Calculated properties

[HSE06+D3(BJ)] 1T-VTe₂ (space group #164), collinear AFM, moments changing sign from one (101̄0) plane to the next: net spin moment = 0.0 μB/atom
[MS-PBEl] Fe1 Ni1 Sn1 (space group #216): net spin moment = 1.2 μB/atom
[r²SCAN] C6 Cr1 Si4 Zr1 (space group #25), -2% [001] uniaxial strain: net spin moment = 0.2 μB/atom
[PBEsol] Fe1 Mn1 Ni5 Pt1 (space group #38), constrained to the MnFeCoNi₅ lattice: net spin moment = 1.2 μB/atom
[r²SCAN] Cu4 Ge1 Ni2 O10 Si1 (space group #8), +0.75% [001] uniaxial strain (remark: doubtful: two programs disagree under PBEsol): net spin moment = 0.4 μB/atom
[TM] F6 N1 O2 Pt1 (space group #65), under 2 GPa pressure: net spin moment = 0.1 μB/atom
[LDA] Co4 Cr1 (space group #87): net spin moment = 0.5 μB/atom
[MS-PBEl] Co4 Fe3 Ni1 (space group #115), under 3 GPa pressure: net spin moment = 1.9 μB/atom
[PBEsol] Fe2Ir4Au3 (space group C2/m): net spin moment = 0.7 μB/atom
[PBEsol+SOC] cubic perovskite CaRuO₃: net spin moment = 0.3 μB/atom
[HSE06] Mo1 O2 (space group #205): net spin moment = 0.7 μB/atom
[HSE12] Co3 Fe1 Mn1 Ni2 Pt1 (space group #10), under biaxial strain of +2.4% in the (001) plane: net spin moment = 1.9 μB/atom